DFT results

ZnCu2Zr (space group #225), (1 1 0) facet, thickness t = 10.8 Å; PBEsol; workfunction: 4.04 eV
NiMg2Si (space group #194), (10-10) facet, thickness t = 10.6 Å; r²SCAN+rVV10; workfunction: 3.53 eV
ZrWGe (space group Pnma), (001) surface, 12.4 Å film; r2SCAN; workfunction: 4.23 eV
α-elemental boron (space group #166), (10-11) facet, thickness t = 12.0 Å; PBEsol; workfunction: 4.72 eV; vs experiment: B (phase not stated): work function 4.5 eV (photoelectric)